Simulation summary

Within r2SCAN-D4/SMD//B3LYP-D4 with no outer waters, the aqueous conversion of [Hf(OH)2(H2O)6]²⁺ (dodecahedral, singlet) to [Hf(OH)2(H2O)5]²⁺ (pentagonal bipyramidal, singlet) (reaction balanced with liquid water) (remark: not checked against measurements) is found to have a standard Gibbs free energy change at 25 °C of -9.5 kJ/mol.

An O atom (bonded to 2 In, 1 Ga and 1 Zn at 1.86 to 2.26 Å) in amorphous In-Ga-Zn oxide (In:Ga:Zn = 1:2:1) (defect-free, quenched sample 1) was studied in HSE06 on r2SCAN geometries (remark: such values missed their lab check; a learned potential made the glass), where its C_Q(¹⁷O) equals -1.79 MHz.

Au on Mo's site at the top of the slip by 1/2[11-1] on (112) in Mo (space group Im-3m) was studied in RPBE on r2SCAN geometries (remark: not checked against measurements), where its E$_{seg}$ at the site nearest the fault plane, negative for binding equals -1.074 eV.

Within B2GP-PLYP-D3(BJ)//ωB97X-D3(BJ), the reaction FeH$_2$(g) + e⁻ → FeH⁺(g) + H(g) + 2e⁻ (remark: not checked against measurements) is found to have a thermodynamic threshold energy at 0 K of 10.27 eV.